Calculated properties

| Formula | Space group | System | Functional | Mean ε_trans [%] |
|---|---|---|---|---|
| trigonal Co2ZrP2 | P-3m1 | +1% axial strain in the [11-20] direction | DFT-r2SCAN | -0.310 |